DFT results

- CuIn<sub>2</sub>Ga<sub>2</sub>Sb<sub>2</sub>PTe<sub>2</sub> (I-4m2, tetragonal): HSE06 calculated minimum vertical gap between the valence and conduction bands 0.59 eV